First-principles data

* BaTl$_2$O$_2$ (R$\bar{3}$m): r2SCAN+U+rVV10 exfoliation energy (E$_{exf}$) 24.4 meV Å⁻², exfoliation energy without dispersion correction 8.94 meV Å⁻²
* La4Rh2Br3 (P-3m1): optB86b-vdW exfoliation energy (E$_{exf}$) 16.2 meV Å⁻²